Simulation summary

| compound | case | functional | remark | result |
|---|---|---|---|---|
| gaseous GaMe2(dmae) | name: (2-dimethylaminoethoxo)dimethylgallium | ωB97X-D3(BJ) | - | Hirshfeld charge on the Ga atom 0.45 e; Hirshfeld charge on each methyl ligand -0.19 e; Hirshfeld charge on the 2-dimethylaminoethoxo ligand -0.06 e |
| rutile (O2Ti) | substitutional fluorine impurity at the oxygen site, charge 0, spin 1/2, about Cs symmetry, nucleus: O with 3 Ti at 1.90 to 2.04 Å, 2.04 Å from the atom with the most spin | HSE06 | the sign means little, as η is near 1 | quadrupole coupling eQVzz/h of ¹⁷O 1.46 MHz; field-gradient asymmetry η 0.93 |